Simulation summary

Crystal  Case  Method  Remark  Result
splitting of CHCOH* into co-products COH* and CH* on the (111) face of rhodium  -  harmonic transition-state theory on rev-vdW-DF2  this method missed its lab check on barriers; no saddle, as the path falls straight to the products  log10 of the forward rate coefficient in s⁻¹ at 200 °C 8.3; log10 of the forward rate coefficient in s⁻¹ at 300 °C 9.1; log10 of the forward rate coefficient in s⁻¹ at 400 °C 9.6; log10 kb (s⁻¹ per site, unit coverages) at 300 °C 3.0; common logarithm of the reaction probability per molecule striking the surface from the gas at 300 °C 0.0
the reaction CH3CCH* → CH3CC* + H* on Si-terminated hexagonal MoSi2(10-11)  -  harmonic transition-state theory on RPBE//rev-vdW-DF2  a much lower path may exist  log10 of the forward rate coefficient in s⁻¹ at 200 °C -2.5; log10 of the forward rate coefficient in s⁻¹ at 300 °C 0.3; log10 of the forward rate coefficient in s⁻¹ at 400 °C 2.2; log10 kb (s⁻¹ per site, unit coverages) at 300 °C 3.1; common logarithm of the reaction probability per molecule striking the surface from the gas at 300 °C -3.5
reaction Ti(cyclo[CCHCHCHCHCH])* → Ti* + cyclo[CCHCHCHCHCH]* on Al-terminated γ-TiAl(110)  -  harmonic transition-state theory on rev-vdW-DF2  this method missed its lab check on barriers; no saddle was found on the path  log10 of the forward rate coefficient in s⁻¹ at 200 °C -4.7; log10 of the forward rate coefficient in s⁻¹ at 300 °C -1.3; log10 of the forward rate coefficient in s⁻¹ at 400 °C 1.1
reaction Ti(CH3CH(CH3)O)(NH)* → Ti(CH3CH(CH3)O)* + NH* on N/Ti-terminated TiN(100)  -  harmonic transition-state theory on rev-vdW-DF2  this method missed its lab check on barriers  log10 of the forward rate coefficient in s⁻¹ at 200 °C -16.9; log10 of the forward rate coefficient in s⁻¹ at 300 °C -11.6; log10 of the forward rate coefficient in s⁻¹ at 400 °C -7.9; log10 kb (s⁻¹ per site, unit coverages) at 300 °C 9.8
fragmentation of surface-bound MoN(CO)2 into surface-bound MoN(CO) and CO on the (001) face of beta-Mo2N terminated by molybdenum and nitrogen  -  harmonic transition-state theory on RPBE//rev-vdW-DF2  the barrier may be far too high, as the path may not begin at the reactant's lowest pose; the saddle is mainly another motion than the bond's breaking  log10 of the forward rate coefficient in s⁻¹ at 200 °C 2.6; log10 of the forward rate coefficient in s⁻¹ at 300 °C 4.3; log10 of the forward rate coefficient in s⁻¹ at 400 °C 5.5; log10 kb (s⁻¹ per site, unit coverages) at 300 °C 3.7
the reaction (CH3)3CN* → CH3C(CH2)(CH3)N* + H* on Al-terminated Al3Ta(110)  -  harmonic transition-state theory on rev-vdW-DF2  this method missed its lab check on barriers  log10 of the forward rate coefficient in s⁻¹ at 200 °C -5.8; log10 of the forward rate coefficient in s⁻¹ at 300 °C -2.6; log10 of the forward rate coefficient in s⁻¹ at 400 °C -0.4; log10 kb (s⁻¹ per site, unit coverages) at 300 °C 4.5
*CH3 + *O → *CH2 + *OH on Ir(111)  -  harmonic transition-state theory on rev-vdW-DF2  this method missed its lab check on barriers  log10(kf/s⁻¹) at 200 °C, per site at unit coverages -1.0; log10(kf/s⁻¹) at 300 °C, per site at unit coverages 1.3; log10(kf/s⁻¹) at 400 °C, per site at unit coverages 2.9; log10 kb (s⁻¹ per site, unit coverages) at 300 °C 3.5
the reaction Mo(cyclo[C(CHCH3)CHCHCHCH])(EtCp)* → Mo(EtCp)* + cyclo[C(CHCH3)CHCHCHCH]* on Mo(110)  -  harmonic transition-state theory on r²SCAN+rVV10//rev-vdW-DF2  the same calculation in rev-vdW-DF2 missed its lab check on barriers  log10 of the forward rate coefficient in s⁻¹ at 200 °C 7.1; log10 of the forward rate coefficient in s⁻¹ at 300 °C 8.2; log10 of the forward rate coefficient in s⁻¹ at 400 °C 9.0; log10 kb (s⁻¹ per site, unit coverages) at 300 °C 6.1
the reaction CH3CCHC(CH3)O* → CH3CCHCCH3* + O* on Co/Si-terminated CoSi(100)  -  harmonic transition-state theory on optB88-vdW//rev-vdW-DF2  the same calculation in rev-vdW-DF2 missed its lab check on barriers  log10 of the forward rate coefficient in s⁻¹ at 200 °C 7.8; log10 of the forward rate coefficient in s⁻¹ at 300 °C 8.8; log10 of the forward rate coefficient in s⁻¹ at 400 °C 9.4; log10 kb (s⁻¹ per site, unit coverages) at 300 °C 7.2
reaction HMe-amd* → Me-amd* + H* on Ni(111)  HMe-amd: N,N'-dimethylacetamidine, Me-amd: N,N'-dimethylacetamidinate  harmonic transition-state theory on optB88-vdW//rev-vdW-DF2  the same calculation in rev-vdW-DF2 missed its lab check on barriers  log10 of the forward rate coefficient in s⁻¹ at 200 °C 9.9; log10 of the forward rate coefficient in s⁻¹ at 300 °C 10.7; log10 of the forward rate coefficient in s⁻¹ at 400 °C 11.3; log10 kb (s⁻¹ per site, unit coverages) at 300 °C 5.9; common logarithm of the reaction probability per molecule striking the surface from the gas at 300 °C 0.0
the reaction CH3NCH* → CH3N* + CH* on Si/Ti-terminated C54-TiSi2(131) (axes a < b < c)  -  harmonic transition-state theory on RPBE//rev-vdW-DF2  the surface itself rearranges  log10 of the forward rate coefficient in s⁻¹ at 200 °C 0.8; log10 of the forward rate coefficient in s⁻¹ at 300 °C 3.1; log10 of the forward rate coefficient in s⁻¹ at 400 °C 4.7; log10 kb (s⁻¹ per site, unit coverages) at 300 °C -5.6
dissociation of adsorbed RuO(C6H6) into adsorbed Ru(C6H6) and O on Ru(10-11)  -  harmonic transition-state theory on r²SCAN+rVV10//rev-vdW-DF2  the same calculation in rev-vdW-DF2 missed its lab check on barriers; close to its periodic image, so may depend on the cell's size  log10 of the forward rate coefficient in s⁻¹ at 200 °C 8.7; log10 of the forward rate coefficient in s⁻¹ at 300 °C 9.5; log10 of the forward rate coefficient in s⁻¹ at 400 °C 10.0; log10 kb (s⁻¹ per site, unit coverages) at 300 °C 6.9
CH3OH dissociation into CH3 and OH on the Si-terminated (011) surface of IrSi (lattice axes b < a < c)  -  harmonic transition-state theory on rev-vdW-DF2  this method missed its lab check on barriers  log10 of the forward rate coefficient in s⁻¹ at 200 °C 2.5; log10 of the forward rate coefficient in s⁻¹ at 300 °C 4.4; log10 of the forward rate coefficient in s⁻¹ at 400 °C 5.8; log10 kb (s⁻¹ per site, unit coverages) at 300 °C -11.4; common logarithm of the reaction probability per molecule striking the surface from the gas at 300 °C -3.9
the reaction CHC* → C2* + H* on Al/Ni-terminated NiAl(110)  -  harmonic transition-state theory on r²SCAN+rVV10//rev-vdW-DF2  the same calculation in rev-vdW-DF2 missed its lab check on barriers  log10 of the forward rate coefficient in s⁻¹ at 200 °C 0.6; log10 of the forward rate coefficient in s⁻¹ at 300 °C 2.8; log10 of the forward rate coefficient in s⁻¹ at 400 °C 4.4; log10 kb (s⁻¹ per site, unit coverages) at 300 °C 3.9
reaction Ta(N(CH3)2)4(NH2)* → Ta(HN(CH3)2)(N(CH3)2)3(NH)* on N-terminated ε-TaN(10-11)  -  harmonic transition-state theory on RPBE//rev-vdW-DF2  -  log10 of the forward rate coefficient in s⁻¹ at 200 °C 3.4; log10 of the forward rate coefficient in s⁻¹ at 300 °C 4.9; log10 of the forward rate coefficient in s⁻¹ at 400 °C 6.0; common logarithm of the rate constant of the back reaction in s⁻¹ at 300 °C 0.4
reaction NH* + O* → OH* + N* on Co(0001)  -  harmonic transition-state theory on RPBE//rev-vdW-DF2  -  log10(kf/s⁻¹) at 200 °C, per site at unit coverages -1.1; log10(kf/s⁻¹) at 300 °C, per site at unit coverages 1.4; log10(kf/s⁻¹) at 400 °C, per site at unit coverages 3.1; log10 kb (s⁻¹ per site, unit coverages) at 300 °C 4.9
dissociation of adsorbed WHO2Cl into adsorbed WO2Cl and H on W(110)  -  harmonic transition-state theory on RPBE//rev-vdW-DF2  -  log10 of the forward rate coefficient in s⁻¹ at 200 °C 13.0; log10 of the forward rate coefficient in s⁻¹ at 300 °C 13.1; log10 of the forward rate coefficient in s⁻¹ at 400 °C 13.1; log10 kb (s⁻¹ per site, unit coverages) at 300 °C 7.5
surface reaction CHOH* → COH* + H* on the Ni-terminated δ-Ni2Si(100) surface (axes b < a < c)  -  harmonic transition-state theory on rev-vdW-DF2  this method missed its lab check on barriers  log10 of the forward rate coefficient in s⁻¹ at 200 °C 7.2; log10 of the forward rate coefficient in s⁻¹ at 300 °C 8.3; log10 of the forward rate coefficient in s⁻¹ at 400 °C 9.1; log10 kb (s⁻¹ per site, unit coverages) at 300 °C 9.7
the reaction Cu(hfac)2* → Cu(CF3C(O)CC(CF3)O)(hfac)* + H* on Al-terminated θ-CuAl2(001) precovered with 21.9 Cu per nm²  1.83 nm² cell, hfac: hexafluoroacetylacetonate  harmonic transition-state theory on RPBE//rev-vdW-DF2  the surface itself rearranges; the layer rearranges into a lower form than its reference; it may split as it lands; counts from the reactant's rearranged layer; the layer is metastable; may be too fast, as any rise to the separated fragments isn't counted  log10 of the forward rate coefficient in s⁻¹ at 200 °C -8.8; log10 of the forward rate coefficient in s⁻¹ at 300 °C -5.1; log10 of the forward rate coefficient in s⁻¹ at 400 °C -2.6
the reaction Co(tmeda)Cl2* + SiI3* → Co(tmeda)Cl* + SiClI3* on Si-terminated CoSi2(111)  tmeda: tetramethylethylenediamine  harmonic transition-state theory on r²SCAN+rVV10//rev-vdW-DF2  the same calculation in rev-vdW-DF2 missed its lab check on barriers; close to its periodic image, so may depend on the cell's size; the path may rise further; the barrier may be far too high, as the path may not begin at the reactant's lowest pose; only an estimate, as no saddle converged  log10(kf/s⁻¹) at 200 °C, per site at unit coverages -5.9; log10(kf/s⁻¹) at 300 °C, per site at unit coverages -2.9; log10(kf/s⁻¹) at 400 °C, per site at unit coverages -0.8; log10 kb (s⁻¹ per site, unit coverages) at 300 °C 5.8
the reaction AlH3F* → AlH3* + F* on Al/Rh-terminated RhAl(110)  -  harmonic transition-state theory on rev-vdW-DF2  this method missed its lab check on barriers  log10 of the forward rate coefficient in s⁻¹ at 200 °C 0.8; log10 of the forward rate coefficient in s⁻¹ at 300 °C 3.0; log10 of the forward rate coefficient in s⁻¹ at 400 °C 4.6; log10 kb (s⁻¹ per site, unit coverages) at 300 °C 10.0
reaction AlH2* + CuCl* → AlH2Cl* + Cu* on Cu(111)  -  harmonic transition-state theory on RPBE//rev-vdW-DF2  the saddle is only one stage's, and another may be higher; a lower minimum lies just before the saddle; DFT didn't follow the whole path  log10(kf/s⁻¹) at 200 °C, per site at unit coverages 13.0; log10(kf/s⁻¹) at 300 °C, per site at unit coverages 13.1; log10(kf/s⁻¹) at 400 °C, per site at unit coverages 13.1
reaction cod* → cyclo[CH2CH2CHCHCH2CHCHCH]* + H* on Al/Ir-terminated IrAl(110)  cod: 1,5-cyclooctadiene  harmonic transition-state theory on optB88-vdW//rev-vdW-DF2  the same calculation in rev-vdW-DF2 missed its lab check on barriers  log10 of the forward rate coefficient in s⁻¹ at 200 °C 5.4; log10 of the forward rate coefficient in s⁻¹ at 300 °C 6.7; log10 of the forward rate coefficient in s⁻¹ at 400 °C 7.7; log10 kb (s⁻¹ per site, unit coverages) at 300 °C 5.6; common logarithm of the reaction probability per molecule striking the surface from the gas at 300 °C 0.0
dissociation of adsorbed CH3CH2C into adsorbed CH3CHC and H on the Ni/Si-terminated NiSi(111) surface  -  harmonic transition-state theory on r²SCAN+rVV10//rev-vdW-DF2  the same calculation in rev-vdW-DF2 missed its lab check on barriers  log10 of the forward rate coefficient in s⁻¹ at 200 °C 6.9; log10 of the forward rate coefficient in s⁻¹ at 300 °C 7.9; log10 of the forward rate coefficient in s⁻¹ at 400 °C 8.6; log10 kb (s⁻¹ per site, unit coverages) at 300 °C 3.7